DFT results

[HSE06 on r2SCAN+rVV10 geometries] NbOI2-type NbOBr2 monolayer, at -2% strain along the halogen-bridged axis with the other axis held, uniform polarization reversal at fixed lattice (remark: not checked against measurements; not at this method's own saddle): switching barrier = 37.16 meV per 8-atom cell
[DFT (PBEsol)] an NbOI2-type monolayer of NbOCl2, uniform polarization reversal at fixed lattice (remark: not checked against measurements): switching barrier = 19.62 meV per 8-atom cell